1. chlorine-terminated silicon (111) with one chlorine atom on every surface atom, band of the Si-Cl stretch of Cl bonded to Si (one mode per cell), cell area 1.2 nm²: rev-vdW-DF2 wave number (harmonic) 561 cm⁻¹